r2SCAN on HSE06 geometries gives Cu on Ge's site in diamond-cubic Ge (Fd-3m) (at the measured lattice, charge 0, spin 1/2, about Cs symmetry, nucleus: Ge with 4 Ge at 2.45 to 2.47 Å, 6.12 Å from the atom with the most spin, mean of 4 alike) (remark: probably depends on the cell's size; sensitive to the k-mesh; the isotropic part lacks core polarization) an isotropic ⁷³Ge hyperfine coupling a of -2.82 MHz and an axial ⁷³Ge hyperfine coupling b (A∥ = a + 2b) of -1.07 MHz.